CoNi$_{15}$Al$_4$ in No. 123 by r2SCAN meta-GGA -> E$_f$ -0.34 eV atom⁻¹